orthorhombic Nb-Ta-Mo compound NbTa5Mo6 in Immm, [001], [010] shear strain component = +1.8% by DFT-r2SCAN => mean nearest-neighbour distance 2.761 Å, d_min(Mo–first shell) 2.758 Å, distance from Mo to its farthest first-shell neighbor 2.818 Å
Y2Ga2Se in R-3m, +3% biaxial strain in the (0001) plane, other dimensions held by DFT-r2SCAN => mean nearest-neighbour distance 2.811 Å, d_min(Ga–first shell) 2.526 Å, distance from Ga to its farthest first-shell neighbor 2.526 Å
orthorhombic ordered Hf0.125Zr0.125Ti0.75N in Fmmm, [100], [010] shear strain component = +3% by DFT-r2SCAN => mean nearest-neighbour distance 2.126 Å, d_min(Zr–first shell) 2.189 Å, distance from Zr to its farthest first-shell neighbor 2.218 Å
monoclinic Hf2Nb3Te4 (hafnium niobium telluride) in Cm, [001], [010] shear strain component = +1.2% by DFT-r2SCAN => mean nearest-neighbour distance 2.850 Å, d_min(Nb–first shell) 2.839 Å, distance from Nb to its farthest first-shell neighbor 3.068 Å